[r2SCAN] C2 Ga1 Mn4 Zn1 (P-6m2): Mn–C nearest-neighbor distance = 1.97 Å, Mn–Ga nearest-neighbor distance = 2.65 Å, Mn–Zn nearest-neighbor distance = 2.69 Å
[r2SCAN] Pd7SnTe2 (I4/mmm): Pd–Te nearest-neighbor distance = 2.68 Å, smallest palladium–palladium separation d_min = 2.79 Å, Pd–Sn nearest-neighbor distance = 2.79 Å
[r2SCAN] Fr1 O3 Pa1 (Pm-3m): Pa–O nearest-neighbor distance = 2.23 Å, Fr–O nearest-neighbor distance = 3.15 Å
[r2SCAN+rVV10] Ca2 Mg1 Te4 Y1 (P2/m): Mg–Te nearest-neighbor distance = 3.00 Å, Y–Te nearest-neighbor distance = 3.08 Å, Ca–Te nearest-neighbor distance = 3.11 Å
[r2SCAN] Er1 Ho5 N6 (C2/m): Er–N nearest-neighbor distance = 2.42 Å, Ho–N nearest-neighbor distance = 2.42 Å
[r2SCAN] Cu2ScF8 (C2/m): Cu–F nearest-neighbor distance = 1.86 Å, Sc–F nearest-neighbor distance = 2.00 Å
[r2SCAN] Cu4 Mg1 Si2 (R-3m): Cu–Si nearest-neighbor distance = 2.34 Å, Mg–Cu nearest-neighbor distance = 2.70 Å
[r2SCAN] Al8 Co1 Fe2 (C2/m): Co–Al nearest-neighbor distance = 2.37 Å, Fe–Al nearest-neighbor distance = 2.45 Å
[r2SCAN+rVV10] C14H10CuN4O6S2 (P-1): O–H nearest-neighbor distance = 0.98 Å, C–H nearest-neighbor distance = 1.08 Å, C–O nearest-neighbor distance = 1.25 Å, smallest nitrogen–nitrogen separation d_min = 1.28 Å, C–N nearest-neighbor distance = 1.37 Å, smallest carbon–carbon separation d_min = 1.38 Å
[r2SCAN] ZnUO4 (Cmmm): U–O nearest-neighbor distance = 1.93 Å, Zn–O nearest-neighbor distance = 1.96 Å
[r2SCAN] Ga5 Ni1 Sc6 (Cmmm): Sc–Ni nearest-neighbor distance = 2.81 Å, Sc–Ga nearest-neighbor distance = 2.82 Å
[r2SCAN+rVV10] I6 In1 Np1 (C2): In–I nearest-neighbor distance = 2.93 Å, Np–I nearest-neighbor distance = 3.11 Å
[r2SCAN+U] Fe3 O6 Rb5 (I-42d): Fe–O nearest-neighbor distance = 1.84 Å, Rb–O nearest-neighbor distance = 2.73 Å
[r2SCAN] La2ZnPtO6 (R-3): Pt–O nearest-neighbor distance = 2.02 Å, Zn–O nearest-neighbor distance = 2.06 Å, La–O nearest-neighbor distance = 2.39 Å
[r2SCAN] TiNi9Sn2 (P4/mmm): smallest nickel–nickel separation d_min = 2.51 Å, Ti–Ni nearest-neighbor distance = 2.51 Å, Ni–Sn nearest-neighbor distance = 2.59 Å
[r2SCAN+rVV10] C9H6F3N (P21/c): C–H nearest-neighbor distance = 1.08 Å, C–N nearest-neighbor distance = 1.15 Å, C–F nearest-neighbor distance = 1.35 Å, smallest carbon–carbon separation d_min = 1.39 Å
[r2SCAN+rVV10] C13H14ClN3O3 (P-1): C–Cl nearest-neighbor distance = 1.74 Å
[r2SCAN+rVV10] C6H6N6O3 (P21/m): C–H nearest-neighbor distance = 1.09 Å, O–N nearest-neighbor distance = 1.24 Å, smallest nitrogen–nitrogen separation d_min = 1.28 Å, C–N nearest-neighbor distance = 1.30 Å
[r2SCAN] B33 ZrCo: Zr–Co nearest-neighbor distance = 2.63 Å
[r2SCAN+rVV10] Na3Pb2USe6 (C2/m): U–Se nearest-neighbor distance = 2.76 Å, Na–Se nearest-neighbor distance = 2.95 Å, Pb–Se nearest-neighbor distance = 3.03 Å
[r2SCAN+rVV10] Ba4CuZn (P4/mmm): Ba–Cu nearest-neighbor distance = 3.39 Å, Ba–Zn nearest-neighbor distance = 3.44 Å
[r2SCAN+rVV10] Br1 H2 O2 Y1 (P21/m): O–H nearest-neighbor distance = 0.97 Å, Y–O nearest-neighbor distance = 2.32 Å, H–Br nearest-neighbor distance = 2.59 Å
[r2SCAN] Cu4 Ni1 Yb1 (F-43m): smallest copper–copper separation d_min = 2.42 Å, Ni–Cu nearest-neighbor distance = 2.86 Å, Yb–Cu nearest-neighbor distance = 2.86 Å
[r2SCAN] CoPt4Cu2 (Cmmm): smallest copper–copper separation d_min = 2.37 Å, Pt–Cu nearest-neighbor distance = 2.60 Å, smallest cobalt–cobalt separation d_min = 2.68 Å